With collision-limit rate theory on ωB97M-V//ωB97X-D3(BJ), we obtain for the ligand redistribution NiHCl(g) + BH3(g) → NiH2(g) + BH2Cl(g) (remark: not checked against measurements; no saddle was found, and the real rate may be far lower; a ground state's spin is unsure; the pair may be trapped as a complex) a log10 of an upper bound on the reaction probability per collision (100 °C, high-pressure limit) of -6.9, a log10 of an upper bound on the reaction probability per collision (200 °C, high-pressure limit) of -5.4, a log10 of an upper bound on the reaction probability per collision (300 °C, high-pressure limit) of -4.5 and a log10 of an upper bound on the reaction probability per collision (400 °C, high-pressure limit) of -3.9. With DFT-r2SCAN, we obtain for Ru at the Rh/TaN coincidence phase boundary, (111) plane of Rh against the Ta-terminated (0001) plane of WC-type TaN (one solute atom per 1.00 nm², with TaN strained 1.5% and 1.5% to fit a 16:13 surface-cell match at 13.9° rotation) (remark: not checked against measurements; an idealized interface, with no sites tried inside the TaN) a segregation energy from a substitutional site in bulk Rh (negative if bound) (most stable site) of 0.08 eV. Calculations on SiH4* + I* → SiH3* + HI* on TaSi2(10-12) (Si termination, precovered with 6.5 I per nm²) (simulation cell of 1.53 nm² in the surface plane) with harmonic transition-state theory on RPBE//rev-vdW-DF2 (remark: the surface itself rearranges; an adsorbed state may be short-lived; the barrier may be far too high, as the path may not begin at the reactant's lowest pose; the search may have missed a lower arrangement of the layer) yield a log10 of the forward rate constant in s⁻¹ (200 °C, per site at unit coverages) of -7.9, a log10 of the forward rate constant in s⁻¹ (300 °C, per site at unit coverages) of -4.7 and a log10 of the forward rate constant in s⁻¹ (400 °C, per site at unit coverages) of -2.5. Calculations on the reaction Mo((CH3)3CN)2(N(CH3)2)2* → Mo((CH3)3CN)(N(CH3)2)2* + (CH3)3CN* on Si-terminated Mo5Si3(110) with optB88-vdW//rev-vdW-DF2 (remark: the same calculation in rev-vdW-DF2 missed its lab check) yield an activation barrier from the adsorbed reactant of 1.15 eV and an energy of the transition state relative to the gas-phase reactant of -1.29 eV. With DD-r2SCAN, we obtain for a Sn-for-Zr substitution (SnZr) in m-zirconia (total spin moment of 1 μB in the -1 charge state and 0 μB in the -2 charge state) (remark: one charge is never the lowest (negative U); such values missed their lab check) a relaxation energy (charge -1, from the geometry of charge -2) of 1.19 eV, a Huang Rhys factor (charge -1, from the geometry of charge -2) of 25, an effective phonon energy (charge -1, along the -1/-2 configuration coordinate) of 43 meV, a relaxation energy (charge -2, from the geometry of charge -1) of 1.07 eV, a Huang Rhys factor (charge -2, from the geometry of charge -1) of 23 and an effective phonon energy (charge -2, along the -1/-2 configuration coordinate) of 41 meV. Calculations on the F–La complex (FO–LaHf) in hafnon (hafnium silicate) (-1 charge state, S = 1/2, symmetry close to Cs) with DD-PBE0 on HSE06 geometries (remark: this charge is never the stable one) yield a net spin on all the F atoms of 0.00 electrons, a net spin on all the Hf atoms of 0.05 electrons, a net spin on all the La atoms of 0.00 electrons, a net spin on all the O atoms of 0.41 electrons and a net spin on all the Si atoms of 0.54 electrons. With harmonic transition-state theory on r2SCAN+rVV10//rev-vdW-DF2, we obtain for the reaction Al(C2H5)3* → Al(C2H5)2* + C2H5* on the Al/Ir termination of IrAl(110) precovered by PF3 at 2.9 per nm² (simulation cell of 1.02 nm² in the surface plane) (remark: the same calculation in rev-vdW-DF2 missed its lab check on clean surfaces' barriers; the barrier may be far too high, as the path may not begin at the reactant's lowest pose; the saddle has no imaginary mode on a rigid slab; may be too fast, as any rise to the separated fragments isn't counted) a log10 of the reaction probability per collision from the gas (300 °C, if the layer doesn't block it) of 0.0. Calculations on random substitution of aluminum by tungsten in scandium trialuminide (Al3Sc) [Pm-3m] (c = 5.8/100 per lattice site, or 8% relative to Al sites only) with DFT-PBEsol yield a shortest distance from W to the nearest W of 2.53 Å, a shortest distance from W to the nearest Sc of 2.81 Å, a shortest distance from W to the nearest Al of 2.72 Å, a shortest distance from Sc to the nearest Sc of 3.96 Å, a shortest distance from Sc to the nearest Al of 2.78 Å and a shortest distance from Al to the nearest Al of 2.73 Å. Calculations on the etch step (*Ge)2(*SiCl)SiCl + Cl(g) → (*Ge)(*SiCl)SiCl2 + *Ge• (Cl• breaking the Si-Ge back bond, from the Si side; Ge in place of two of the site's Si neighbours) on (2×1) Si(100) with Cl on every dimer atom, one each (lateral cell area of 1.18 nm²) with HSE06-D3(BJ)//r2SCAN+rVV10 (remark: not checked against measurements; its electronic state is in doubt; without the halogen atom's spin-orbit coupling) yield a reaction energy (from the separated reactants to the product) of -1.49 eV. With DFT-r2SCAN, we obtain for a Ga atom (bonded to 4 O; 3.38 Å from the defect) at interstitial H (charge +1; as a hydroxyl; nearest metals Ga at 2.2 Å, Ga at 2.4 Å, Ga at 2.5 Å, In at 2.9 Å and Ga at 3.3 Å) in amorphous InGaO_x (In/Ga = 1/2) (remark: such values missed their lab check; a learned potential made the glass) a quadrupole coupling C_Q of ⁷¹Ga of 8.6 MHz and a field-gradient asymmetry η of 0.36. With r2SCAN+rVV10, we obtain for HfO2:Se in the polar Pca21 orthorhombic phase, 3.12% anion-site substitution (no applied stress, Hf32O62Se2 supercell, polarity inversion in 32 f.u. via the lowest-energy unconstrained route found) a volume per cation site (at the transition state) of 33.94 Å³ and a calculated band gap (at the transition state) of 2.8 eV. Calculations on Co diffusing along the (10-11)[1-210] STGB of hcp Ru with RPBE (remark: the same calculation in r2SCAN missed its lab check) yield an energy of the substitutional Co above the most stable state of Co there of 0.00 eV, an energy of the pair of substitutional Co and a vacancy on Ru sites above the most stable state of Co there of 1.90 eV and an energy of the Co interstitial or interstitialcy above the most stable state of Co there of 3.88 eV. With RPBE//r2SCAN+rVV10, we obtain for the reaction Al(OiPr)2* + F* → Al vacancy + AlF(OiPr)2(g) at a top Al atom (originally bonded to 3 F and 3 O) on fluorinated α-Al2O3(0001) with 10.2×10¹⁴ F/cm² (restructured surface, 1.37 nm² supercell) (remark: not checked against measurements; the surface has many rebuilt forms, and lower ones may exist) a desorption energy of the etch product of 3.70 eV. With LAK on r2SCAN geometries, we obtain for an O atom (bonded to 3 In; 2.95 Å from the defect) at an O vacancy holding two H (charge 0; as two H on metals; the missing O was bonded to 1 In and 2 Ga; nearest metals Ga at 2.0 Å, Ga at 2.1 Å, In at 2.4 Å, In at 2.9 Å and Ga at 3.6 Å) in amorphous In-Ga oxide (In:Ga = 2:1) (remark: such values missed their lab check; a learned potential made the glass) a quadrupole coupling C_Q of ¹⁷O of 4.21 MHz. With DFT-HSE06, we obtain for an O vacancy whose neighbors include 2 N in place of 2 O, near the interface of a-SiO2 on a-InGaZnO4 (3.3 Å into the a-InGaZnO4 from interface 1) (remark: one site in one model; shallow levels aren't counted; includes a wider rearrangement of the stack; a more oxidized form may be more stable) a stable charge with the Fermi level at the VBM of amorphous InGaZnO4 of 6 e and a stable charge with the Fermi level at the CBM of amorphous InGaZnO4 of 0.00 e. Calculations on an O atom (in C2H5O; bonded to C, and to Ga of the surface; accepting an H bond from O) of the adsorbed product of the step OH* + EtOH → OEt* + H2O on OH-terminated β-Ga2O3(010) with 5.8 terminal and 5.8 bridging hydroxyls per nm² (surface coverage 0.73 nm⁻²) with r2SCAN on r2SCAN+rVV10 geometries (remark: the product may have lower forms) yield a Bader charge of O (ground state) of -1.24 e, a Bader charge of O (with the core hole, counting its charge) of -0.73 e and an adsorbate's gain of Bader electrons with the core hole (which overstates the charge transfer) of 0.28. With DFT-HSE06, we obtain for the Al–Nb complex (AlHf–NbHf) in monoclinic hafnium oxide (charge -1, spin 1/2, about C1 symmetry, nucleus: Hf with 7 O at 2.04 to 2.26 Å, 3.47 Å from the atom with the most spin) (remark: hardly checked against measurements for such a metal; the isotropic part lacks core polarization) an isotropic ¹⁷⁷Hf hyperfine coupling a of 5.93 MHz and an axial ¹⁷⁷Hf hyperfine coupling b (A∥ = a + 2b) of -0.16 MHz. Calculations on a Ga atom (with a share of the trapped electrons; neighbours O at 1.85, 1.95 and 2.01 Å; nearest metal In at 2.55 Å; 2.34 Å from the defect) at an O vacancy holding one H (charge -1; as H on metal; the missing O was bonded to 2 In, 1 Ga and 1 Zn; nearest metals In at 1.7 Å, Zn at 2.2 Å, Ga at 2.3 Å, In at 3.1 Å and Ga at 3.4 Å) in amorphous oxide with a metal composition of In:Ga:Zn = 2:3:1 with DFT-r2SCAN (remark: not checked against measurements; a learned potential made the glass; it may ionize in a larger cell; metals trap two of the electrons, and in HSE06 such forms are almost never as stable as charge +1; without the cell's charged background, about 0.2 eV higher per unit of positive charge; with the core hole its sign may differ) yield an initial-state Ga 1s binding-energy shift (relative to its element's mean in the defect-free film) of -0.38 eV and an initial-state Ga 1s binding-energy shift (relative to the same atom without the defect) of 0.13 eV. Calculations on a substitutional Ba impurity (BaGe) in diamond-cubic germanium [Fd-3m] with DFT-HSE06 (remark: an unsure finite-size correction; not converged with the cell's size; a charge may not be stable; unreliable, as a larger cell changes the relaxation energy greatly; this method missed its lab check on levels) yield a relaxation energy (electron capture at charge 0) of 0.20 eV. Calculations on a Zn atom (bonded to 4 O; 2.90 Å from the defect) at an O vacancy (charge 0; the missing O was bonded to 1 In and 2 Ga; nearest metals Ga at 1.5 Å, Ga at 1.6 Å, In at 2.3 Å, Zn at 2.9 Å and Zn at 2.9 Å) in amorphous oxide with a metal composition of In:Ga:Zn = 1:2:1 with LAK on r2SCAN geometries (remark: such values missed their lab check; a learned potential made the glass) yield a quadrupole coupling C_Q of ⁶⁷Zn of 14.5 MHz. With r2SCAN+rVV10, we obtain for the initially bare GaAs(110) surface at HCl coverage of 0.7 nm⁻² (lateral cell area of 1.35 nm²) a mean Bader charge before the modification (surface Ga bonded to 1 Cl of the added atoms) of 0.68 e, a mean Bader charge after the modification (surface Ga bonded to 1 Cl of the added atoms) of 0.99 e, a mean length of the intact back bonds to As before the modification (surface Ga bonded to 1 Cl of the added atoms) of 2.416 Å and a mean length of the intact back bonds to As after the modification (surface Ga bonded to 1 Cl of the added atoms) of 2.468 Å. Calculations on S on Sb's site at the Sb core of the 90° Shockley partial in GaSb [F-43m] (Burgers vector 1/6⟨112⟩, line along ⟨110⟩, glide plane (111), core structure: glide set, with the double-period reconstruction, one defect per 17.3 Å of line) with HSE06 on r2SCAN geometries (remark: the same calculation in r2SCAN missed its lab check in Si; includes the potential of a charged line, which depends on the cell; an electronic state is unsure) yield a binding energy to the dislocation (positive if they attract, Fermi level 0.1 eV above the valence band) of 0.43 eV and a binding energy to the dislocation (positive if they attract, Fermi level 0.58 eV above the valence band) of 1.54 eV. Calculations on a Sb-for-In substitution (SbIn) in InAlP2 [P-4m2] with DFT-r2SCAN yield a unpaired electrons (charge +2) of 0.0, a unpaired electrons (charge +1) of 1, a unpaired electrons (charge 0) of 0.0, a unpaired electrons (charge -1) of 1, a local moment on the Sb atom (charge +1, in its PAW sphere) of 0.09 μB and a local moment on the Sb atom (charge -1, in its PAW sphere) of 0.20 μB. With TASK, we obtain for a near-interface V_O–F defect in the o-Hf0.5Zr0.5O2(100)/a-Al2O3 stack (0.0 Å into the a-Al2O3 from interface 1) (remark: one site in one model; the same calculation in HSE06 missed its lab check) a transition level above valence band of orthorhombic Hf0.5Zr0.5O2 (+1/-1) of 4.94 eV. Calculations on gaseous AsH2(NHtBu) (name: (tert-butylamino)arsine) with binary-encounter-Bethe (BEB) theory on G0W0 levels//ωB97X-D3(BJ) (remark: this method missed its lab check) yield a peak total electron-impact ionization cross section of 19.2 Å². With RPBE on rescaled r2SCAN geometries, we obtain for an isolated [2-1-10] wire in vacuum, 1.18 nm in diameter, of niobium disilicide (NbSi2) [P6222] (modeled as a periodic Nb12Si24 cell of 36 atoms) (remark: partly reconstructed from the ideal cut; functionals differ widely on its moments; its moments gain little, and may vanish with more k-points) a largest atomic magnetic moment of 0.14 μB, a lowest atomic magnetic moment (negative if opposed to the largest) of -0.04 μB and a net sum of the atomic magnetic moments (per 36-atom cell) of 0.16 μB. Calculations on an O atom (bonded to 2 Ga and 1 Zn at 1.84 to 2.08 Å) in amorphous GaZnO_x (Ga/Zn = 5/1) (non-defective cell, melt-quench realization 5) with HSE06 on r2SCAN geometries (remark: such values missed their lab check; a learned potential made the glass) yield a quadrupole coupling C_Q of ¹⁷O of 5.73 MHz. With RPBE, we obtain for Ti diffusion along the Σ5 (210)[001] symmetric tilt grain boundary in fcc Rh (remark: the same calculation in r2SCAN missed its lab check) a segregation energy from its most stable site in bulk Rh (negative if bound) of -0.06 eV. Calculations on lateral Hf diffusion within the coincidence-lattice interface of Cu(111) on Ti-terminated TiN(111) (4:3 coincidence cell, rotation angle 30°, TiN strained by -2.4% and -2.4%) with DFT-PBEsol (remark: the same calculation in r2SCAN missed its lab check; an idealized interface) yield an energy of the substitutional Hf above the most stable state of Hf there of 0.00 eV, an energy of the pair of substitutional Hf and a vacancy on Cu sites above the most stable state of Hf there of 0.52 eV and an energy of the Hf interstitial or interstitialcy above the most stable state of Hf there of 0.63 eV. With DD-r2SCAN, we obtain for Be on Al's site next to Y on Al's site in wurtzite AlN [P63mc] (in its lowest form at each charge) (remark: not checked against measurements) a lowest principal value of the elastic dipole (positive if it expands the crystal) (charge 0) of 7.0 eV, a middle principal value of the elastic dipole (positive if it expands the crystal) (charge 0) of 9.5 eV and a highest principal value of the elastic dipole (positive if it expands the crystal) (charge 0) of 13.6 eV. With HSE06 on r2SCAN+rVV10 geometries, we obtain for rock-salt Al0.75Sc0.25N co-doped with 4.17 at.% Ca and 4.17 at.% Hf (cation basis) (zero stress, one Al32Sc12Hf2Ca2N48 special quasirandom structure (SQS)) (remark: not checked against measurements) a highest filled level relative to the wurtzite phase's (aligned at the anions) of 1.03 eV and a lowest empty level relative to the wurtzite phase's (aligned at the anions) of -0.78 eV. With ωB97X-D3(BJ), we obtain for the product-side complex on the gas-phase ligand-exchange pathway from Hf(CH3O)(CH3)3 + Al(CH3)3 to Hf(CH3)4 + Al(CH3O)(CH3)2 (singlet spin state) an entropy at 298 K and 1 bar relative to the separated reactants of -205.0 J/(mol K), a C-Al distance (additional bond between the two reactants) of 2.05 Å, a C-Al Mayer bond order (additional bond between the two reactants) of 0.76 and a total Hirshfeld charge on the first reactant's atoms of 0.19 e.